Calculated properties

amorphous In-Ga-Zn oxide (In:Ga:Zn = 3:1:2), O atom (bonded to 3 In and 1 Zn; 3.17 Å from the defect) at an O vacancy (charge 0; the missing O was bonded to 2 In and 1 Ga; nearest metals In at 1.7 Å, In at 2.3 Å, Ga at 2.4 Å, Ga at 3.1 Å and Zn at 3.5 Å)
functional: LAK on r²SCAN geometries
remark: such values missed their lab check; a learned potential made the glass; it may ionize in a larger cell
C_Q (e²qQ/h) of ¹⁷O: 3.08 MHz

glassy InGaZnO₄, O atom (bonded to 1 In, 1 Ga and 1 Zn; to 1 In, 2 Ga and 1 Zn without the defect; 2.34 Å from the defect) at an O vacancy (charge +2; the missing O was bonded to 1 In, 1 Ga and 1 Zn; nearest metals In at 2.2 Å, Ga at 2.4 Å, Zn at 2.7 Å, Zn at 2.8 Å and In at 3.2 Å)
functional: HSE06 on r²SCAN geometries
remark: such values missed their lab check; a learned potential made the glass
C_Q (e²qQ/h) of ¹⁷O: 6.30 MHz

In-Ga-O in the amorphous phase (In:Ga at. ratio 1:2), O atom (bonded to 1 In and 2 Ga; 3.37 Å from the defect) at an O vacancy holding two H (charge 0; as two H on metals; the missing O was bonded to 1 In and 2 Ga; nearest metals Ga at 1.9 Å, In at 2.4 Å, In at 3.1 Å, Ga at 3.3 Å and Ga at 3.4 Å)
functional: LAK on r²SCAN geometries
remark: such values missed their lab check; a learned potential made the glass; includes a lasting rearrangement of the glass
C_Q (e²qQ/h) of ¹⁷O: -4.07 MHz

a-InGaZnO (In:Ga:Zn = 1:3:2), O atom (bonded to 1 Ga and 3 Zn at 1.91 to 2.23 Å), quenched sample no. 5, free of defects
functional: DFT-r2SCAN
remark: such values missed their lab check; a learned potential made the glass; the sign means little, as η is near 1
C_Q (e²qQ/h) of ¹⁷O: -2.01 MHz
EFG asymmetry parameter η: 0.93

a-InGaZnO (In:Ga:Zn = 10:1:1), O atom (bonded to 4 In; 3.11 Å from the defect) at an O vacancy holding two H (charge +2; as one H on metal and a hydroxyl; the missing O was bonded to 3 In; nearest metals In at 1.8 Å, In at 2.3 Å, In at 2.3 Å, In at 3.2 Å and In at 3.6 Å)
functional: DFT-r2SCAN
remark: such values missed their lab check; a learned potential made the glass
C_Q (e²qQ/h) of ¹⁷O: -1.19 MHz
EFG asymmetry parameter η: 0.83

a-InGaZnO (In:Ga:Zn = 1:3:6), O atom (bonded to 3 Ga and 1 Zn; 3.01 Å from the defect) at an O vacancy holding one H (charge -1; as H on metal; the missing O was bonded to 1 Ga and 3 Zn; nearest metals Ga at 1.8 Å, Zn at 1.9 Å, Zn at 2.2 Å, Zn at 2.6 Å and Zn at 3.3 Å)
functional: DFT-r2SCAN
remark: such values missed their lab check; a learned potential made the glass; metals trap two of the electrons, and in HSE06 such forms are almost never as stable as charge +1
C_Q (e²qQ/h) of ¹⁷O: -2.30 MHz
EFG asymmetry parameter η: 0.38

amorphous In-Ga oxide (In:Ga = 1:5), O atom (bonded to 1 In and 2 Ga; 2.17 Å from the defect) at an O vacancy (charge +2; the missing O was bonded to 4 Ga; nearest metals Ga at 2.2 Å, Ga at 2.2 Å, Ga at 2.5 Å, Ga at 2.7 Å and Ga at 3.5 Å)
functional: HSE06 on r²SCAN geometries
remark: such values missed their lab check; a learned potential made the glass
C_Q (e²qQ/h) of ¹⁷O: 6.68 MHz

glassy Ga₂O₃, O atom (bonded to 3 Ga; 3.16 Å from the defect) at an O vacancy (charge 0; the missing O was bonded to 2 Ga; nearest metals Ga at 1.3 Å, Ga at 1.6 Å, Ga at 3.0 Å, Ga at 3.5 Å and Ga at 3.7 Å)
functional: LAK on r²SCAN geometries
remark: such values missed their lab check; a learned potential made the glass; includes a lasting rearrangement of the glass
C_Q (e²qQ/h) of ¹⁷O: 4.83 MHz

a-InGaZnO (In:Ga:Zn = 2:2:1), O atom (bonded to 3 In; to 3 In and 1 Zn without the defect; 3.91 Å from the defect) at interstitial H (charge +1; as a hydroxyl; nearest metals Zn at 2.5 Å, Zn at 2.7 Å, Ga at 2.8 Å, In at 2.8 Å and In at 2.9 Å)
functional: LAK on r²SCAN geometries
remark: such values missed their lab check; a learned potential made the glass
C_Q (e²qQ/h) of ¹⁷O: 4.44 MHz

amorphous In-Ga oxide (In:Ga = 1:1), O atom (bonded to 3 In and 1 Ga; 3.48 Å from the defect) at interstitial H (charge +1; as a hydroxyl; nearest metals Ga at 2.5 Å, Ga at 2.7 Å, In at 2.7 Å, In at 2.7 Å and Ga at 2.8 Å)
functional: LAK on r²SCAN geometries
remark: such values missed their lab check; a learned potential made the glass; the sign means little, as η is near 1
C_Q (e²qQ/h) of ¹⁷O: -2.93 MHz

Ga-Zn-O in the amorphous phase (Ga:Zn at. ratio 2:1), O atom (bonded to 1 Ga and 2 Zn at 1.85 to 1.90 Å), quenched sample no. 1, free of defects
functional: LAK on r²SCAN geometries
remark: such values missed their lab check; a learned potential made the glass
C_Q (e²qQ/h) of ¹⁷O: 4.69 MHz

a-InGaZnO (In:Ga:Zn = 2:1:1), O atom (bonded to 2 In and 1 Ga; to 2 In, 1 Ga and 1 Zn without the defect; 2.84 Å from the defect) at an O vacancy holding one H (charge +1; as H on metal; the missing O was bonded to 2 In, 1 Ga and 1 Zn; nearest metals In at 2.1 Å, Zn at 2.2 Å, In at 2.2 Å, Ga at 2.5 Å and Zn at 3.0 Å)
functional: DFT-r2SCAN
remark: such values missed their lab check; a learned potential made the glass
C_Q (e²qQ/h) of ¹⁷O: 4.84 MHz
EFG asymmetry parameter η: 0.34

In-Ga-O in the amorphous phase (In:Ga at. ratio 3:1), O atom (bonded to 4 In at 2.10 to 2.30 Å), quenched sample no. 4, free of defects
functional: LAK on r²SCAN geometries
remark: such values missed their lab check; a learned potential made the glass
C_Q (e²qQ/h) of ¹⁷O: -1.71 MHz

a-InGaZnO (In:Ga:Zn = 1:1:2), O atom (bonded to 1 Ga and 3 Zn; 2.78 Å from the defect) at an O vacancy holding one H (charge +1; as H on metal; the missing O was bonded to 1 In, 1 Ga and 2 Zn; nearest metals Zn at 1.6 Å, In at 2.0 Å, Ga at 2.5 Å, Zn at 3.1 Å and Zn at 3.3 Å)
functional: LAK on r²SCAN geometries
remark: such values missed their lab check; a learned potential made the glass; includes a lasting rearrangement of the glass
C_Q (e²qQ/h) of ¹⁷O: 2.38 MHz

amorphous In-Ga oxide (In:Ga = 2:1), O atom (bonded to 2 In and 1 Ga; 3.04 Å from the defect) at an O vacancy (charge 0; the missing O was bonded to 2 In and 1 Ga; nearest metals In at 1.7 Å, In at 1.7 Å, Ga at 2.6 Å, Ga at 3.1 Å and Ga at 3.3 Å)
functional: LAK on r²SCAN geometries
remark: such values missed their lab check; a learned potential made the glass; it may ionize in a larger cell
C_Q (e²qQ/h) of ¹⁷O: 4.10 MHz

In-Zn-O in the amorphous phase (In:Zn at. ratio 2:1), O atom (bonded to 4 In and 1 Zn at 1.94 to 2.56 Å), quenched sample no. 1, free of defects
functional: r²SCAN with semicore states
remark: such values missed their lab check; a learned potential made the glass
C_Q (e²qQ/h) of ¹⁷O: 1.97 MHz

a-InGaZnO (In:Ga:Zn = 2:1:2), O atom (bonded to 3 In; 3.14 Å from the defect) at an O vacancy (charge 0; the missing O was bonded to 1 In, 1 Ga and 2 Zn; nearest metals Zn at 1.5 Å, Ga at 1.7 Å, In at 1.9 Å, Zn at 2.6 Å and Zn at 3.6 Å)
functional: LAK on r²SCAN geometries
remark: such values missed their lab check; a learned potential made the glass; the sign means little, as η is near 1
C_Q (e²qQ/h) of ¹⁷O: -3.12 MHz

a-InGaZnO (In:Ga:Zn = 3:1:1), O atom (bonded to 3 Ga; 3.51 Å from the defect) at interstitial H (charge -1; as H on metal; nearest metals Zn at 1.7 Å, In at 1.9 Å, Zn at 2.5 Å, Ga at 3.0 Å and In at 3.1 Å)
functional: HSE06 on r²SCAN geometries
remark: such values missed their lab check; a learned potential made the glass; usually not the lowest form at this charge
C_Q (e²qQ/h) of ¹⁷O: 6.27 MHz

glassy In₂O₃, O atom (bonded to 3 In; 3.36 Å from the defect) at an O vacancy (charge 0; the missing O was bonded to 4 In; nearest metals In at 1.8 Å, In at 2.0 Å, In at 2.6 Å, In at 3.0 Å and In at 3.7 Å)
functional: HSE06 on r²SCAN geometries
remark: such values missed their lab check; a learned potential made the glass; it may ionize in a larger cell
C_Q (e²qQ/h) of ¹⁷O: 6.01 MHz

a-InGaZnO (In:Ga:Zn = 4:2:3), O atom (bonded to 2 In and 1 Zn; 3.81 Å from the defect) at interstitial H (charge -1; as a hydroxyl; nearest metals Zn at 2.3 Å, Ga at 2.5 Å, Zn at 2.6 Å, In at 2.8 Å and Zn at 2.9 Å)
functional: LAK on r²SCAN geometries
remark: such values missed their lab check; a learned potential made the glass; it may ionize in a larger cell; metals trap two of the electrons, and in HSE06 such forms are almost never as stable as charge +1; includes a lasting rearrangement of the glass
C_Q (e²qQ/h) of ¹⁷O: 3.69 MHz